Computed values

Ga8Te3Se4S (P1), Bi_Te center (site 1 of 3), 1/6 substitution | HSE06+D3(BJ) | theoretical maximum gap around the Fermi energy 0.885 eV | theoretical E_gap (HOMO-LUMO) 0.000 eV
NpB6 (P4/mmm), neutral Np vacancy, 28-atom cell, B-rich | r²SCAN (remark: doubtful: it includes the strain energy of another functional's geometry) | energy of formation 0.2 eV
Ca-Hf-Ni compound CaHfNi2 (P4/mmm), (110) slab, 4.5 Å thick layer | GGA-PBEsol | WF 3.1 eV
VW2Si6 (I4/mmm), Nb substituting for V, 1 in 4 | GGA-PBEsol | ΔE_sub 0.0 eV